Formula  Case  Theory  Remark  Result
clean GaAs(111)B-2×2  neutral Te atom on As's site, 1.66 nm² cell  r²SCAN+rVV10  the dopant has lost some of that site's bonds  mean length of the Te atom's bonds to the host (in the top atomic layer (a site that bears an adatom)) 2.67 Å
adsorbate-free Ge(001)-(2×1)  neutral Te atom on Ge's site, lateral cell area of 1.28 nm²  r²SCAN+rVV10  -  mean distance from Te in the second atomic layer to its bonded host neighbours 2.73 Å; d̄(Te–host), third layer, under-row site 2.71 Å; average Te bond length to host neighbours, layer 4 (between dimer rows) 2.74 Å; d_avg of the Te–host bonds with Te in atomic layer 6 2.72 Å; average length of the Te–host bonds in the ninth atomic layer 2.73 Å